[r²SCAN] CsNaHfF₆ in P3̄1c: energy spacing of the two uppermost valence bands = 0.00 eV
[r²SCAN] ordered Cd₀.₂Zn₀.₈S in P3m1: energy spacing of the two uppermost valence bands = 0.00 eV
[r²SCAN] Hf₃SiO₈ in P4̄3m: energy spacing of the two uppermost valence bands = 0.00 eV
[r2SCAN+rVV10] BaAgNbSe₄ in P2₁/m: energy spacing of the two uppermost valence bands = 0.04 eV
[r²SCAN] PbC4N6 in Pnma: energy spacing of the two uppermost valence bands = 0.00 eV
[r2SCAN+rVV10] tin diselenide (SnSe₂) in Ibam: energy spacing of the two uppermost valence bands = 0.00 eV
[r2SCAN+rVV10] C₁₀H₁₀Cl₂HgN₆O₂ in P1̄: energy spacing of the two uppermost valence bands = 0.14 eV
[r²SCAN] AcCdPO in P4/nmm: energy spacing of the two uppermost valence bands = 0.00 eV
[r2SCAN+rVV10] TlInP2S6 in P-1: energy spacing of the two uppermost valence bands = 0.10 eV
[r²SCAN] yttrium oxysulfate (Y₂O₂(SO₄)) in I4̄2m: energy spacing of the two uppermost valence bands = 0.02 eV
[r²SCAN] magnesium zirconate (MgZrO₃) in R3c: energy spacing of the two uppermost valence bands = 0.00 eV
[r2SCAN+rVV10] gold(I) chloride (AuCl) in P4₂/ncm: energy spacing of the two uppermost valence bands = 0.00 eV
[r²SCAN] RbPdH in Cmcm: energy spacing of the two uppermost valence bands = 0.14 eV
[r2SCAN+rVV10] C₂H₃N₃OS in P1̄: energy spacing of the two uppermost valence bands = 0.01 eV
[r2SCAN+rVV10] C₃₀H₂₈B₂N₂O₄ in P1̄: energy spacing of the two uppermost valence bands = 0.02 eV
[r²SCAN] Li₈PtO₆ in R3̄: energy spacing of the two uppermost valence bands = 0.16 eV
[r²SCAN] NaGaWO₅ in C2/c: energy spacing of the two uppermost valence bands = 0.09 eV
[r2SCAN+rVV10] K₂PrI₅ in Pnma: energy spacing of the two uppermost valence bands = 0.00 eV
[r2SCAN+rVV10] C18H8B2N4S4 in P-1: energy spacing of the two uppermost valence bands = 0.04 eV
[r²SCAN] ordered Rb₀.₈Na₀.₂H in R3̄m: energy spacing of the two uppermost valence bands = 0.02 eV
[r²SCAN] barium hydroxide (Ba(OH)₂) in P2₁/c: energy spacing of the two uppermost valence bands = 0.00 eV
[r²SCAN] Ba3Ir2H12 in P-3m1: energy spacing of the two uppermost valence bands = 0.00 eV
[r²SCAN] ordered Mg₀.₇₅Zn₀.₂₅O in Pmmm: energy spacing of the two uppermost valence bands = 0.48 eV
[r²SCAN] Y(CH₃ON)₂(HCO₂)₃ in C2: energy spacing of the two uppermost valence bands = 0.06 eV
[r²SCAN] NaTbF₄ in I4₁/amd: energy spacing of the two uppermost valence bands = 0.10 eV
[r2SCAN+rVV10] Ba₂GeTe₂F₂ in P4̄m2: energy spacing of the two uppermost valence bands = 1.04 eV
[r2SCAN+rVV10] C₁₄H₁₂Cl₂O₂ in P1̄: energy spacing of the two uppermost valence bands = 0.03 eV
[r2SCAN+rVV10] Na2InAsTe4 in P2/m: energy spacing of the two uppermost valence bands = 0.05 eV
[r2SCAN+rVV10] α-nitrogen in Pa3̄: energy spacing of the two uppermost valence bands = 0.00 eV
[r2SCAN+rVV10] C₁₉H₂₁NO₃ in P1: energy spacing of the two uppermost valence bands = 0.35 eV
[r²SCAN] CaAgGaF₆ in P3̄1c: energy spacing of the two uppermost valence bands = 0.00 eV
[r²SCAN] KTmS₂ in R3̄m: energy spacing of the two uppermost valence bands = 0.00 eV